Computed values

formula & symmetry & case & functional & interatomic distance d_N–O from the defect N, averaged over 2 adjacent O atoms [Å] \\
\hline
ordered Hf0.5Zr0.5O2 & Pc & N on the O site paired with Y on the Zr site, polar o-phase, alternating Hf/Zr (001) layers, q = +3, 3-coordinate O site, defect point group C1 & RPBE at r2SCAN's lattice & 1.362 \\